crystal, system, theory, remark, result
"wurtzite AlN with La on 25% of the cation sites, with the dopants filling whole columns along c", "stress-free, Al36La12N48 cell", r2SCAN+rVV10, -, effective number of nearest neighbors of Al 3.9; mean bond distance of Al to its bonded neighbours 1.919 Å; effective number of nearest neighbors of La 4.3; mean bond distance of La to its bonded neighbours 2.401 Å; effective number of nearest neighbors of N 3.2; mean bond distance of N to its bonded neighbours 1.933 Å
gaseous RuCl3(NH2)⁻, "quartet, anion of: amidotrichlororuthenium", ωB97X-D3(BJ), a ground state's spin is unsure, maximum Hirshfeld spin population ρ_s(Cl) 0.13; Hirshfeld-integrated spin density on the amide (NH2) ligand 0.25